DFT results

compound & space group & theory & result \\
\hline
GeSi3O8 & C2 & r²SCAN & electronic permittivity 2.33; lowest optical vibration at Γ 61 cm⁻¹; highest vibration at Γ, with the longitudinal shift 1228 cm⁻¹; mean frequency of the polar vibrations 358 cm⁻¹ \\
KBO2 & R-3c & r²SCAN & electronic permittivity 2.32; lowest optical vibration 58 cm⁻¹; highest vibration at Γ, with the longitudinal shift 1548 cm⁻¹; polar coupling factor 1/ε∞ − 1/ε0 0.245 \\
SrBe$_{2}$As$_{2}$ & P$\bar{3}$m1 & r²SCAN & electronic permittivity 9.11 \\
hexagonal GeSb2Te4 & R-3m & r²SCAN & electronic permittivity 43.00 \\
NaScSi$_{2}$O$_{6}$ & C2/c & r²SCAN & electronic permittivity 2.95; lowest optical vibration at Γ 100 cm⁻¹; highest vibration at Γ, with the longitudinal shift 1150 cm⁻¹ \\
UO2(SO4) & P4122 & r²SCAN & electronic permittivity 2.53; lowest optical vibration -38 cm⁻¹; highest vibration at Γ, with the longitudinal shift 1223 cm⁻¹ \\
Ba$_{4}$Pb$_{3}$O$_{10}$ & Cmce & r²SCAN & electronic permittivity 5.84; lowest optical vibration at Γ -22 cm⁻¹; highest vibration at Γ, with the longitudinal shift 626 cm⁻¹ \\
claudetite (As$_{2}$O$_{3}$) & P2$_{1}$/c & r²SCAN & electronic permittivity 3.76 \\